[PBEsol] Nb2Mo3W3 in R-3m, no. 166, 2/2 SL: formation energy = -0.1 eV per atom
[PET-OMAD-S (machine-learned potential)] TaPbS2 in P6_3/mmc, no. 194: formation energy = -1.0 eV per atom
[PBEsol] TiZrN2 in P-6m2: formation energy = -1.8 eV per atom
[MACE-MPA-0 (machine-learned potential)] Ni4GaGeAl2 in P4/mmm, no. 123, 2/2 SL: formation energy = -0.4 eV per atom
[r²SCAN] PtNiSiGe in Pm, 1 + 1 superlattice (remark: doubtful: it includes the strain energy of another functional's geometry): formation energy = -0.4 eV per atom
[PBE] ZnTiCSe in Pmm2, no. 25: formation energy = -0.2 eV per atom
[PBE+D3(BJ)] GaS, sheet: formation energy = -0.7 eV per atom
[PBEsol] Mg2TeSe in P4/mmm, no. 123, 1/1 SL: formation energy = -1.0 eV per atom
[revPBE] NaLiTi4O6 in P-3m1, 2 + 2 superlattice (remark: doubtful: it includes the strain energy of another functional's geometry): formation energy = -2.3 eV per atom
[r²SCAN] DyLuPt2Bi2 in P-4m2, no. 115, 1/1 SL (remark: doubtful: it includes the strain energy of another functional's geometry): formation energy = -1.1 eV per atom
[PET-OMAD-S (machine-learned potential)] TaAsP in P4/mmm, 1 + 1 superlattice: formation energy = -0.4 eV per atom
[LDA] BiInSeTe2, two-dimensional crystal (remark: doubtful: it includes the strain energy of another functional's geometry): formation energy = -0.2 eV per atom
[rev-vdW-DF2] Sn2Ge2SSe2Te in Pm, 2 + 2 superlattice: formation energy = -0.3 eV per atom
[LDA] CdMnS2 in P3m1, no. 156: formation energy = -0.5 eV per atom
[PBE] FeMnB2 in Pmc2_1, no. 26 (remark: doubtful: it includes the strain energy of another functional's geometry): formation energy = -0.4 eV per atom
[r2SCAN+D3(BJ)] tantalum disulphide, two-dimensional crystal: formation energy = -1.1 eV per atom
[WC] Ti2TaNbCu4 in P4/mmm, no. 123 (remark: doubtful: it includes the strain energy of another functional's geometry): formation energy = 0.1 eV per atom
[PBEsol] YTaGe2 in Pmc2_1, no. 26: formation energy = -0.5 eV per atom
[MACE-MPA-0 (machine-learned potential)] Al2AsBi in P-4m2, no. 115: formation energy = -0.1 eV per atom
[optB86b-vdW] Ti2Nb2Si3Pd in Pmmm, no. 47 (remark: doubtful: it includes the strain energy of another functional's geometry): formation energy = -0.5 eV per atom
[PBEsol] Pt2GeSi in Pmc2_1, no. 26 (remark: doubtful: it includes the strain energy of another functional's geometry): formation energy = -0.6 eV per atom
[optB86b-vdW] BiSbSeTe2, sheet (remark: doubtful: it includes the strain energy of another functional's geometry): formation energy = -0.2 eV per atom
[LDA] VMoN2 in P-3m1, no. 164 (remark: doubtful: it includes the strain energy of another functional's geometry): formation energy = -1.2 eV per atom
[PBEsol] WTiIr2 in Pmm2, no. 25: formation energy = -0.5 eV per atom
[SevenNet-0 (machine-learned potential)] NaLiMgGeO4 in C2/m, no. 12, 2/2 SL: formation energy = -2.1 eV per atom
[LDA] Ag3Au3InSn in P-6m2, no. 187, 3/3 SL (remark: doubtful: it includes the strain energy of another functional's geometry): formation energy = -0.1 eV per atom
[PET-OMat-S (machine-learned potential)] HfTiGe2Si2 in P2, 2 + 2 superlattice: formation energy = -0.4 eV per atom
[PET-OMat-S (machine-learned potential)] dicesium selenide in Fm-3m, no. 225: formation energy = -1.1 eV per atom
[r2SCAN+SOC] Zr2MoWGe4Si4 in Pmc2_1, no. 26, 2/2 SL (remark: doubtful: it includes the strain energy of another functional's geometry): formation energy = -0.2 eV per atom
[PBEsol] Pb2Sn2TeSSe2 in P4/mmm, 1 + 1 superlattice: formation energy = -0.4 eV per atom
[r²SCAN] Ba3SrBi2 in Immm, no. 71 (remark: doubtful: it includes the strain energy of another functional's geometry): formation energy = -1.0 eV per atom
[r²SCAN] Y2MnNiCo2 in Pmma, no. 51, 1/1 SL (remark: doubtful: it includes the strain energy of another functional's geometry): formation energy = -0.1 eV per atom